{"formula": "α-quartz GeO₂", "case": "defect pair of substitutional silicon on the germanium site and substitutional aluminum on the germanium site, charge state -1, C1 symmetry", "xc": "DFT-r2SCAN", "⟨d(Si–O)⟩ over 4 O neighbors of the defect Si [angstrom]": 1.627, "⟨d(Al–O)⟩ over 4 O neighbors of the defect Al [angstrom]": 1.749, "net spin magnetic moment [Bohr magnetons]": 0}
{"formula": "wurtzite ZnO", "sg": "P63mc", "case": "Ag on Zn's site next to Si on Zn's site, charge +1, C1 symmetry", "xc": "DFT-r2SCAN", "⟨d(Si–O)⟩ over 4 O neighbors of the defect Si [angstrom]": 1.656, "net spin magnetic moment [Bohr magnetons]": 0}
{"formula": "monoclinic ZrO₂", "sg": "P2₁/c", "case": "defect pair of substitutional silicon on the zirconium site and substitutional lanthanum on the zirconium site, charge state -1, C1 symmetry", "xc": "HSE06 at r2SCAN's lattice", "⟨d(Si–O)⟩ over 4 O neighbors of the defect Si [angstrom]": 1.654}
{"formula": "A-type La₂O₃", "case": "defect pair of substitutional silicon on the lanthanum site and substitutional germanium on the lanthanum site, defect charge 0, near-Cs geometry, strictly C1", "xc": "DFT-r2SCAN", "⟨d(Si–O)⟩ over 4 O neighbors of the defect Si [angstrom]": 1.657, "net spin magnetic moment [Bohr magnetons]": 0}
{"formula": "monoclinic Ga₂O₃", "case": "defect pair of substitutional zinc on the gallium site and substitutional silicon on the gallium site, C1-symmetric defect at the 4-fold Ga site, q = +1", "xc": "PBEsol at r2SCAN's lattice", "⟨d(Si–O)⟩ over 4 O neighbors of the defect Si [angstrom]": 1.660}